Simulation summary

Compound & Symmetry & Case & Method & Remark & Mean electron effective mass [m_e] \\
\hline
monoclinic Sn4PtS3Se7 & Cm, monoclinic & - & r2SCAN+rVV10 & doubtful: differences from other cells or methods may come from unequal k-meshes, smearings or other settings & 0.64 \\
tetragonal MgLi2SiS4 & I-42m, tetragonal & - & TASK & - & 0.51 \\
orthorhombic WSTe & Imm2, orthorhombic & freestanding sheet, 1L & rVV10 & - & 0.40 \\
triclinic Pb4SeTe3 & P-1, triclinic & - & DFT-LDA & doubtful & 0.11 \\
monoclinic InSbS & Pm, monoclinic & - & HSE06+D3 & - & 0.33 \\
WMoS3Te & Pm & - & DFT-LDA & - & 0.64 \\
monoclinic NaScAs2O7 & C2, monoclinic & - & DFT (r2SCAN) & - & 0.55 \\
tetragonal Zr3Ni4As2Sb2 & I-42m, tetragonal & - & DFT (PBEsol) & - & 0.40 \\
orthorhombic rubidium palladium oxide Rb2PdO2 & Immm, orthorhombic & - & DFT (r2SCAN) & - & 2.07 \\
Li3PS4 & I-42m & - & DFT (r2SCAN) & - & 1.11 \\
orthorhombic PbCd3Se2Te2 & Amm2, orthorhombic & - & DFT (PBEsol) & - & 0.26 \\
monoclinic Sn4SSe7 & Cm, monoclinic & freestanding sheet, 2-layer & r2SCAN+D3(BJ) & doubtful & 0.33 \\